HISS run on N_O substitutional defect near the amorphous SiO₂–amorphous InGaZnO₄ interface, model 2, 6.4 Å into the amorphous InGaZnO4 from interface 1 (remark: one site in one model; a metastable level in HSE06; includes a wider rearrangement of the stack; an unsure charge correction; the same calculation in HSE06 missed its lab check) finished: transition level above valence band of amorphous InGaZnO4 (+3/+2) = 1.99 eV
DFT (r2SCAN) run on vacant Ga site near the interface of an amorphous Al₂O₃ overlayer on amorphous InGaZnO₄, 0.4 Å into the amorphous InGaZnO4 from interface 1 (remark: one site in one model; a metastable level in HSE06; the glass itself may hold the carrier; includes a wider rearrangement of the stack; the same calculation in HSE06 missed its lab check) finished: transition level above valence band of amorphous InGaZnO4 (+1/0) = 1.47 eV, transition level above valence band of amorphous InGaZnO4 (0/-1) = 0.71 eV
DFT (r2SCAN) run on an O vacancy near the interface of amorphous HfO2 on amorphous InGaZnO4, 0.0 Å into the amorphous HfO2 from interface 1 (remark: one site in one model; a metastable level in HSE06; includes a wider rearrangement of the stack; the same calculation in HSE06 missed its lab check) finished: transition level above valence band of amorphous InGaZnO4 (+1/0) = 0.97 eV